Computed values

Q: What does DD-PBE0 on HSE06 geometries give for Ag on Si's site in α-quartz SiO2 in P3221 (charge +1, spin 1, about C1 symmetry, nucleus: O with 1 Si at 1.63 Å and 1 Ag at 1.89 Å, 2.88 Å from the atom with the most spin) (remark: a lower, rearranged state exists; may be spin-contaminated)?
A: The isotropic ¹⁷O hyperfine constant A_iso is 11.1 MHz, the ¹⁷O anisotropic hfi parameter (A∥ − a)/2 is 34.8 MHz, the oxygen-17 quadrupole coupling constant (QCC) is -10.3 MHz and the spin density integrated over the atom's Voronoi cell is -0.411 electrons.

Task: estimate the HSE result for a defect pair of a fluorine atom occupying an oxygen lattice site and a vacancy on the oxygen sublattice in cubic yttria in Ia-3, No. 206 (charge 0, spin 1/2, about C1 symmetry, nucleus: O with 4 Y at 2.22 to 2.32 Å, 4.41 Å from the atom with the most spin).
Answer: isotropic ¹⁷O hyperfine constant A_iso -10.2 MHz, ¹⁷O anisotropic hfi parameter (A∥ − a)/2 -1.81 MHz, oxygen-17 quadrupole coupling constant (QCC) -0.79 MHz, ηQ 0.54, spin density integrated over the atom's Voronoi cell 0.034 electrons and s-projected spin magnetization within the atom's PAW sphere 0.001 electrons

Task: estimate the r2SCAN on HSE06 geometries result for Ca on Al's site next to F on O's site in α-Al2O3 in R-3c (charge -1, spin 1/2, about C1 symmetry, nucleus: O with 4 Al at 1.86 to 2.02 Å, 2.02 Å from the atom with the most spin) (remark: this charge is never the stable one; in a test radical the isotropic part was over 25% off the all-electron value).
Answer: isotropic ¹⁷O hyperfine constant A_iso -62.0 MHz and ¹⁷O anisotropic hfi parameter (A∥ − a)/2 -4.81 MHz

Task: estimate the DD-PBE0 on HSE06 geometries result for a defect pair of an aluminum atom occupying a magnesium lattice site and a titanium atom occupying a magnesium lattice site in rock salt magnesium oxide (charge 0, spin 3/2, about C2v symmetry, nucleus: O with 1 Al at 1.99 Å and 5 Mg at 2.09 to 2.22 Å, 4.63 Å from the atom with the most spin, mean of 2 alike).
Answer: isotropic ¹⁷O hyperfine constant A_iso -1.54 MHz, ¹⁷O anisotropic hfi parameter (A∥ − a)/2 -0.13 MHz, oxygen-17 quadrupole coupling constant (QCC) -1.65 MHz and spin density integrated over the atom's Voronoi cell 0.002 electrons

Q: What does r2SCAN on HSE06 geometries give for Pt on Zr's site in monoclinic ZrO2 in P21/c (charge +2, spin 1, about C1 symmetry, nucleus: O with 1 Pt at 1.96 Å and 2 Zr at 2.36 to 2.42 Å, with the most spin) (remark: a lower, rearranged state exists; in a test radical the isotropic part was over 25% off the all-electron value)?
A: The isotropic ¹⁷O hyperfine constant A_iso is -38.1 MHz and the ¹⁷O anisotropic hfi parameter (A∥ − a)/2 is -45.1 MHz.

Task: estimate the PBEsol on HSE06 geometries result for a defect pair of a lutetium atom occupying a hafnium lattice site and a vacancy on the oxygen sublattice in baddeleyite-type hafnia (charge 0, spin 1/2, on the O site with 3 Hf at a mean 2.08 Å, about C1 symmetry, nucleus: O with 3 Hf at 2.05 to 2.11 Å, 2.11 Å from the atom with the most spin).
Answer: isotropic ¹⁷O hyperfine constant A_iso -4.33 MHz, ¹⁷O anisotropic hfi parameter (A∥ − a)/2 -2.82 MHz and spin density integrated over the atom's Voronoi cell 0.048 electrons

Q: What does DD-PBE0 on HSE06 geometries give for a defect pair of an aluminum atom occupying a hafnium lattice site and an yttrium atom occupying a zirconium lattice site in HfZrO4 (HZO) in Pc, No. 7 (polar orthorhombic phase, Hf and Zr in alternate (001) planes, charge -1, spin 1/2, about C1 symmetry, nucleus: O with 1 Al at 1.93 Å, 1 Hf at 2.37 Å and 1 Y at 2.45 Å, with the most spin) (remark: this charge is never the stable one)?
A: The isotropic ¹⁷O hyperfine constant A_iso is -44.5 MHz, the ¹⁷O anisotropic hfi parameter (A∥ − a)/2 is -119 MHz, the oxygen-17 quadrupole coupling constant (QCC) is -13.0 MHz and the spin density integrated over the atom's Voronoi cell is 0.787 electrons.

Task: estimate the PBEsol on HSE06 geometries result for a defect pair of a vacancy on the germanium sublattice and an interstitial hydrogen atom in quartz-type germania (charge 0, spin 1/2, about C1 symmetry, nucleus: O with 2 Ge at 1.74 to 1.75 Å, 2.9 Å from the atom with the most spin).
Answer: isotropic ¹⁷O hyperfine constant A_iso -5.12 MHz, ¹⁷O anisotropic hfi parameter (A∥ − a)/2 -3.14 MHz, oxygen-17 quadrupole coupling constant (QCC) -7.29 MHz and spin density integrated over the atom's Voronoi cell 0.018 electrons

Task: estimate the r2SCAN on HSE06 geometries result for an aluminum atom occupying a silicon lattice site in tetragonal ZrSiO4 (zirconium silicate) in I4_1/amd, No. 141 (charge +1, spin 1, about C2 symmetry, nucleus: O with 1 Si at 1.63 Å and 2 Zr at 2.13 to 2.32 Å, 2.79 Å from the atom with the most spin, mean of 2 alike) (remark: a lower, rearranged state exists; in a test radical the isotropic part was over 25% off the all-electron value).
Answer: isotropic ¹⁷O hyperfine constant A_iso -3.91 MHz and ¹⁷O anisotropic hfi parameter (A∥ − a)/2 -4.19 MHz

Task: estimate the r2SCAN on HSE06 geometries result for a palladium atom occupying a zinc lattice site in wurtzite zinc oxide in P6_3mc, No. 186 (charge -1, spin 1/2, about Cs symmetry, nucleus: O with 3 Zn at 1.93 Å and 1 Pd at 2.31 Å, 2.31 Å from the atom with the most spin) (remark: in a test radical the isotropic part was over 25% off the all-electron value).
Answer: isotropic ¹⁷O hyperfine constant A_iso -58.5 MHz and ¹⁷O anisotropic hfi parameter (A∥ − a)/2 -14.0 MHz

Task: estimate the r2SCAN on HSE06 geometries result for a defect pair of a tin atom occupying a gallium lattice site and the oxygen self-interstitial in beta-gallium(III) oxide in C2/m, No. 12 (charge 0, spin 1/2, on the Ga site with 6 O at a mean 2.00 Å, about C1 symmetry, nucleus: O with 2 Ga at 1.86 to 1.91 Å, 1 Sn at 2.05 Å and 1 O at 2.11 Å, 2.11 Å from the atom with the most spin) (remark: this charge is never the stable one; in a test radical the isotropic part was over 25% off the all-electron value).
Answer: isotropic ¹⁷O hyperfine constant A_iso -50.7 MHz and ¹⁷O anisotropic hfi parameter (A∥ − a)/2 -39.9 MHz

Q: What does PBEsol on HSE06 geometries give for a defect pair of a hafnium atom occupying an indium lattice site and the oxygen self-interstitial in bixbyite indium(III) oxide (charge 0, spin 1/2, on the In site with 6 O at a mean 2.19 Å, about C1 symmetry, nucleus: O with 1 Hf at 2.07 Å, 1 O at 2.09 Å and 2 In at 2.09 to 2.19 Å, 2.09 Å from the atom with the most spin) (remark: this charge is never the stable one)?
A: The isotropic ¹⁷O hyperfine constant A_iso is -53.9 MHz, the ¹⁷O anisotropic hfi parameter (A∥ − a)/2 is -61.9 MHz, the oxygen-17 quadrupole coupling constant (QCC) is -3.66 MHz and the spin density integrated over the atom's Voronoi cell is 0.391 electrons.